Calculated properties

At the PBEsol ΔSCF on r²SCAN+rVV10 geometries level, a C atom (bonded to 2 H, O and C) of intact adsorbed EtOH on hydroxylated m-HfO₂(-111) termination (per nm²: 2.3 terminal OH, 2.3 μ-OH, 2.3 H₂O) (at a coverage of 0.76/nm²) (remark: not checked against measurements) shows a core-level C 1s binding-energy shift relative to C bonded to 2 H, O and C in gaseous EtOH of -0.48 eV.

According to r²SCAN ΔSCF on r²SCAN+rVV10 geometries, a C atom (in C6H15InN; bonded to 3 H and In) of the adsorbed product of the step O-H* + InMe2(dmp) → O-InMe(dmp)* + CH4 (dmp = 3-dimethylaminopropyl) on hydroxylated (0001) slab of wurtzite ZnO (bridging OH: 5.6 nm⁻²) (at a coverage of 0.92/nm²) (remark: not checked against measurements; the slab has an unscreened polarization field; the product may have lower forms) has a core-level C 1s binding-energy shift (relative to C bonded to 3 H and In in gaseous InMe2(dmp)) of -1.55 eV, an initial-state part of the C 1s shift (relative to C bonded to 3 H and In in gaseous InMe2(dmp)) of -0.51 eV and a final-state (screening) part of the C 1s shift (relative to C bonded to 3 H and In in gaseous InMe2(dmp)) of -1.04 eV.

At the r²SCAN ΔSCF on r²SCAN+rVV10 geometries level, a C atom (in C2H5Zn; bonded to 2 H, C and Zn) of the adsorbed product of the step O-H* + ZnEt2 → O-ZnEt* + C2H6 on La₂O₃(0001) (hexagonal, hydroxylated, 10.0 OH/nm²) (at a coverage of 0.83/nm²) (remark: not checked against measurements; one of several forms of this termination; the surface is metastable, as it has a lower form; the product may have lower forms; a little less sure, as it converged slowly) shows a ΔE_B(C 1s) vs. C bonded to 2 H, C and Zn in the free ZnEt2 molecule of -2.00 eV and a final-state (screening) part of the C 1s shift (relative to C bonded to 2 H, C and Zn in gaseous ZnEt2) of -0.88 eV.

According to PBEsol ΔSCF on r²SCAN+rVV10 geometries, a C atom (bonded to N and 2 C; C-N 1.37 Å, C-C 1.40 to 1.41 Å) of intact adsorbed benzotriazole on ZrO₂(-111) (monoclinic, hydroxylated, bridging OH at 4.5 nm⁻²) (at a coverage of 0.75/nm²) (remark: not checked against measurements; at best metastable, as a reacted form is lower; a bond of the surface opens) has a core-level C 1s binding-energy shift (relative to C bonded to N and 2 C in gaseous benzotriazole, 1.38, 1.40 and 1.41 Å from its heavy neighbours) of -0.66 eV.

According to HSE06 ΔSCF on r²SCAN+rVV10 geometries, a C atom (in C11H24N3Zr; bonded to 3 H and N; one of 6 alike) of reacted ZrCp(NMe2)3 (turned into C11H24N3Zr (with H from the slab, on O)) on low-cristobalite SiO₂ (101) facet terminated by single silanols at 4.9/nm² (at a coverage of 0.61/nm²) (remark: not checked against measurements; other products may be lower) has a XPS chemical shift of C 1s relative to carbon bonded to 3 H and N in gaseous cyclopentadienyl tris(dimethylamino)zirconium of 0.32 eV.

According to RPBE ΔSCF on r²SCAN+rVV10 geometries, a C atom (in C6H5S; bonded to H and 2 C, and to Mo of the surface; C-C 1.43 to 1.46 Å, C-surface Mo 2.23 Å; one of 2 alike) of reacted PhSH (split into C6H5S (on Mo) and H (on Mo)) on pristine Mo(110) (at a coverage of 0.89/nm²) (remark: not checked against measurements; other products may be lower) has a core-level C 1s binding-energy shift (relative to C bonded to H and 2 C in gaseous PhSH, C-C 1.39 Å, the higher in binding energy of 2 such, after adding the adsorbate-free surface's work function) of -1.78 eV.

According to PBEsol ΔSCF on HSE06 geometries, a C atom (bonded to 1 C at 1.64 Å and 3 Si at 1.90 to 1.94 Å; 1.7 Å from the defect's centre; 1.3 Å into the 4H-SiC from the interface at the Si face (0001) of 4H-SiC) at a regular C-C bond with added F (charge -1; 0.2 Å into the 4H-SiC from the interface at the Si face (0001) of 4H-SiC) in a stack of model 4 of SiO₂ on polar 4H-SiC surfaces (remark: atoms' shifts narrowly missed their lab check; one small model of the interface; the passivant doesn't stay bonded at the defect) has an E_B(C 1s, with defect) − E_B(C 1s, same atom without defect) of -0.42 eV, an initial-state term of ΔE_B(C 1s) relative to the same atom in the defect-free model of -0.44 eV and a final-state term of ΔE_B(C 1s) relative to the same atom in the defect-free model of 0.02 eV.

At the r²SCAN ΔSCF on r²SCAN+rVV10 geometries level, a C atom (in C6H18HfN3; bonded to 3 H and N; one of 2 alike) of the adsorbed product of the step N-Hf(NEtMe)3* + NH3 → N-Hf(NH2)(NEtMe)2* + HNEtMe (earlier: Hf(NEtMe)4 binds at N-H and loses NEtMe as HNEtMe) on β-Si₃N₄(0001) surface with 6.0 NH₂ and 6.0 NH groups per nm² (at a coverage of 0.67/nm²) (remark: not checked against measurements; the product may have lower forms) shows a core-level C 1s binding-energy shift relative to C bonded to 3 H and N in gaseous Hf(NEtMe)4, a mean over 4 such atoms of -1.59 eV, a ΔBE_initial(C 1s) vs. C bonded to 3 H and N in gas-phase Hf(NEtMe)4, 4-atom mean of -0.92 eV and a final-state part of the C 1s binding-energy shift vs. the mean of 4 C atoms bonded to 3 H and N in gas-phase Hf(NEtMe)4 of -0.67 eV.

According to PBEsol ΔSCF on r²SCAN+rVV10 geometries, a C atom (in CO; bonded to O, and to 2 Si of the surface) of reacted CO (inserted into a surface Si-Si bond) on bare Si(111), with adatoms and rest atoms (2×2) (coverage 0.65 per nm²) (remark: not checked against measurements; the real surface's full reconstruction is left out; other products may be lower; less sure, as electrons probably drifted into a level that the hole pulls down) has a C 1s binding energy shift relative to C bonded to O in gas-phase CO of -5.93 eV.

According to PBEsol ΔSCF on r²SCAN+rVV10 geometries, a C atom (in C16H41HfN4, which has no bond to the surface; bonded to 2 H, N and C; C-N 1.50 Å, C-C 1.52 Å; one of 3 alike) of reacted Hf(NEt2)4 (turned into C16H41HfN4 (with H from the slab, with no bond to the surface)) on Ru(0001) with 1 ML of H in fcc sites (at a coverage of 0.63/nm²) (remark: not checked against measurements; other products may be lower; the hole is probably overscreened in this small cell) has a core-level C 1s binding-energy shift (relative to C bonded to 2 H, N and C in gaseous Hf(NEt2)4, a mean over 8 such atoms, after adding the adsorbate-free surface's work function) of 1.15 eV.

According to PBEsol ΔSCF on r²SCAN+rVV10 geometries, a C atom (in C2H6N; bonded to 3 H and N; one of 4 alike) of the adsorbed product of the step Hf(NMe2)3* → Hf(NMe2)2* + NMe2* (earlier: Hf(NMe2)4 dissociates at its bond to NMe2) on bare anatase TiO2(101) (coverage 0.86 per nm²) (remark: not checked against measurements; the product may have lower forms) has a core-level shift of C 1s, referenced to C bonded to 3 H and N in isolated Hf(NMe2)4, mean of 8 such atoms of -0.36 eV.

At the r²SCAN ΔSCF on r²SCAN+rVV10 geometries level, a C atom (in a molecule with no bond to the surface; bonded to 3 H and C; one of 2 alike) of intact adsorbed tricarbonyl(2,3-dimethylbutadiene)ruthenium on surface-hydroxylated (0001) α-Al₂O₃ (areal density of bridging OH = 15.3 nm⁻²) (at a coverage of 0.73/nm²) (remark: not checked against measurements) shows a core-level C 1s binding-energy shift (relative to C bonded to 3 H and C in gaseous Ru(dmbd)(CO)3) of -1.67 eV, an initial-state part of the C 1s shift (relative to C bonded to 3 H and C in gaseous Ru(dmbd)(CO)3) of -0.88 eV and a final-state (screening) part of the C 1s shift (relative to C bonded to 3 H and C in gaseous Ru(dmbd)(CO)3) of -0.79 eV.

At the RPBE ΔSCF on r²SCAN+rVV10 geometries level, a C atom (bonded to H, 2 C and Zr; one of 5 alike) of intact adsorbed ZrCp(NMe2)3 on bare Cu(111) (coverage 0.67 per nm²) (remark: not checked against measurements; a charge-transfer final state, so the main line may lie higher) shows a core-level C 1s binding-energy shift (relative to C bonded to H, 2 C and Zr in gaseous ZrCp(NMe2)3, after adding the adsorbate-free surface's work function) of 0.08 eV.

According to HSE06 ΔSCF on r²SCAN+rVV10 geometries, a C atom (in C4H12NSi; bonded to 3 H and N; one of 2 alike) of reacted SiMe3(NMe2) (split into C4H12NSi (on C and Si) and CH3 (on Si)) on non-passivated (11-20) surface of 4H-SiC (at a coverage of 0.93/nm²) (remark: not checked against measurements; other products may be lower) has a ΔE_B(C 1s) relative to C bound to one N and 3 H in gaseous (CH3)3SiN(CH3)2 of 0.02 eV.

At the PBEsol ΔSCF on r²SCAN+rVV10 geometries level, a C atom (bonded to 2 H, N and C; C-N 1.47 Å, C-C 1.52 Å; one of 3 alike) of intact adsorbed Zr(NEtMe)4 on pristine Ir(111) (at a coverage of 0.63/nm²) (remark: not checked against measurements) shows a core-level C 1s binding-energy shift (relative to C bonded to 2 H, N and C in gaseous Zr(NEtMe)4, after adding the adsorbate-free surface's work function) of -0.50 eV.

According to r²SCAN ΔSCF on r²SCAN+rVV10 geometries, a C atom (in C2H5; bonded to 3 H and C, and to Co of the surface) of the adsorbed product of the step ZnEt2 → ZnEt* + Et* on bare Co(0001) (coverage 1.19 per nm²) (remark: not checked against measurements; the product may have lower forms) has a C 1s core-level shift vs. C bonded to 3 H and C in gaseous DEZ (adsorbate-free surface work function added) of -0.74 eV, an initial-state part of the C 1s shift (relative to C bonded to 3 H and C in gaseous ZnEt2, after adding the adsorbate-free surface's work function) of 2.03 eV and a final-state (screening) part of the C 1s shift (relative to C bonded to 3 H and C in gaseous ZnEt2, after adding the adsorbate-free surface's work function) of -2.77 eV.

At the r²SCAN ΔSCF on r²SCAN+rVV10 geometries level, a C atom (in C8H13Pt; bonded to H and 2 C, and to 3 Ta of the surface) of reacted Pt(MeCp)Me3 (split into C8H13Pt (on Ta) and CH3 (on Ta)) on pristine Ta(110) (at a coverage of 0.81/nm²) (remark: not checked against measurements; other products may be lower) shows a core-level C 1s binding-energy shift (relative to C bonded to H, 2 C and Pt in gaseous Pt(MeCp)Me3, a mean over 2 such atoms, after adding the adsorbate-free surface's work function) of -1.20 eV, an initial-state part of the C 1s shift (relative to C bonded to H, 2 C and Pt in gaseous Pt(MeCp)Me3, a mean over 2 such atoms, after adding the adsorbate-free surface's work function) of 1.33 eV and a final-state (screening) part of the C 1s shift (relative to C bonded to H, 2 C and Pt in gaseous Pt(MeCp)Me3, a mean over 2 such atoms, after adding the adsorbate-free surface's work function) of -2.53 eV.

According to PBEsol ΔSCF on r²SCAN+rVV10 geometries, a C atom (bonded to 2 H, C and Ga, and to W of the surface; one of 3 alike) of intact adsorbed GaEt3 on pristine W(110) (at a coverage of 0.88/nm²) (remark: not checked against measurements; at best metastable, as a reacted form is lower) has a core-level C 1s binding-energy shift (relative to C bonded to 2 H, C and Ga in gaseous GaEt3, after adding the adsorbate-free surface's work function) of -0.90 eV.

At the r²SCAN ΔSCF on r²SCAN+rVV10 geometries level, a C atom (in C2H6N; bonded to 3 H and N; one of 2 alike) of reacted HfCp(NMe2)3 (split into C9H17HfN2 (on Ge) and C2H6N (on Si)) on clean Si₀.₅Ge₀.₅(100)-p(2×2) with buckled dimers (at a coverage of 0.82/nm²) (remark: not checked against measurements; one random arrangement of the alloy; other products may be lower) shows a shift in C 1s core-electron binding energy (CEBE) from C coordinated to 3 H and one N in an isolated HfCp(NMe2)3 molecule of -0.49 eV, a C 1s core-electron binding-energy shift excluding final-state screening, relative to C coordinated by 3 H and N in gas-phase HfCp(NMe₂)₃ of 1.06 eV and a screening part of the carbon 1s core-level shift measured from C with 3 H and one N as bonded neighbours in CpHf(NMe2)3 vapour of -1.55 eV.

According to PBEsol ΔSCF on r²SCAN+rVV10 geometries, a C atom (bonded to H and 2 C; one of 4 alike) of adsorbed MgCp2 (with a ligand detached from its metal) on clean (110)-oriented NiAl surface (at a coverage of 1.08/nm²) (remark: not checked against measurements; partly dissociated, with a bond stretched by over 18%) has a core-level C 1s binding-energy shift (relative to C bonded to H, 2 C and Mg in gaseous MgCp2, after adding the adsorbate-free surface's work function) of -1.28 eV.

At the PBEsol ΔSCF on r²SCAN+rVV10 geometries level, a C atom (bonded to 3 H and N; one of 6 alike) of intact adsorbed ZrCp(NMe2)3 on pristine Al(111) (at a coverage of 0.91/nm²) (remark: not checked against measurements; partly dissociated, with a bond stretched by over 18%; the hole is probably overscreened in this small cell) shows a C 1s XPS chemical shift vs. C bonded to 3 H and N in gas-phase CpZr[N(CH3)2]3 (adsorbate-free surface work function added) of -0.98 eV.

At the HSE06 ΔSCF on r²SCAN+rVV10 geometries level, a C atom (bonded to 3 H and N; one of 2 alike) of intact adsorbed SiMe3(NMe2) on pristine (010) facet of β-phase Ga₂O₃ (at a coverage of 0.73/nm²) (remark: not checked against measurements; the surface is metastable, as it has a lower form) shows a ΔE_B(C 1s) relative to C bound to one N and 3 H in gaseous (CH3)3SiN(CH3)2 of 0.48 eV.

According to HSE06 ΔSCF on r²SCAN+rVV10 geometries, a C atom (bonded to H, O and 2 C) of intact adsorbed AlMe2(OiPr) on clean (10-10)-oriented GaN surface (at a coverage of 1.01/nm²) (remark: not checked against measurements; at best metastable, as a reacted form is lower) has a carbon 1s core-electron binding energy shift (ΔCEBE) relative to C bonded to H, O and 2 C in gaseous (CH3)2AlOCH(CH3)2 of -0.54 eV.

According to PBEsol ΔSCF on r²SCAN+rVV10 geometries, a C atom (in CH3S; bonded to 3 H and S) of reacted MeSH (split into CH3S (on Rh) and H (on Rh)) on pristine Rh(111) (at a coverage of 1.01/nm²) (remark: not checked against measurements; other products may be lower) has a core-level C 1s binding-energy shift (relative to C bonded to 3 H and S in gaseous MeSH, after adding the adsorbate-free surface's work function) of -1.39 eV.